Calculated properties

DFT-r2SCAN run on Au8Ag2Ni (C2/m) finished: average QTAIM charge of Ni = 0.40 e, average QTAIM charge of Ag = 0.26 e, average QTAIM charge of Au = -0.12 e
r2SCAN+rVV10 run on Ba3AgAs4 (Immm) finished: average QTAIM charge of Ba = 1.31 e, average QTAIM charge of Ag = -0.02 e, average QTAIM charge of As = -0.98 e
DFT-r2SCAN run on Ru2NbSc (P4/mmm) finished: average QTAIM charge of Sc = 1.53 e, average QTAIM charge of Nb = 1.12 e, average QTAIM charge of Ru = -1.33 e
DFT-r2SCAN run on IrNi (C2/m) finished: average QTAIM charge of Ni = 0.23 e, average QTAIM charge of Ir = -0.23 e
DFT-r2SCAN run on RhTiSi (P21/m) finished: average QTAIM charge of Ti = 1.46 e, average QTAIM charge of Rh = -1.22 e, average QTAIM charge of Si = -0.24 e
DFT-r2SCAN run on Nb4FeP (P4/mcc) finished: average QTAIM charge of Nb = 0.62 e, average QTAIM charge of Fe = -1.08 e, average QTAIM charge of P = -1.40 e
DFT-r2SCAN run on RuScY (P-62m) finished: average QTAIM charge of Y = 1.47 e, average QTAIM charge of Sc = 1.29 e, average QTAIM charge of Ru = -2.76 e
r2SCAN+U run on Ni3La4O10 (Cmce) finished: average QTAIM charge of La = 2.13 e, average QTAIM charge of Ni = 1.39 e, average QTAIM charge of O = -1.27 e